compound	space group	theory	energy of cohesion [eV per atom]
BaMg2Bi2	I4/mmm	AFQMC	2.821
Li2BaSiO4	I-42m, no. 121	AFQMC	5.487